[r2SCAN+rVV10] (001) Sc₄FeTe surface (C2/c, No. 15), 10.1 Å thick film: vacuum work function = 3.3 eV
[DFT-LDA] Zn2InAl2 (I4/mmm), (100) surface, 5.9 Å film: vacuum work function = 4.5 eV
[GGA-PBEsol] (101) VSn₂ surface (I4/mcm, No. 140), 10.3 Å thick film: vacuum work function = 4.4 eV
[r2SCAN+SOC] BaTiPt (P4/nmm), (100) surface, 11.3 Å film: vacuum work function = 2.7 eV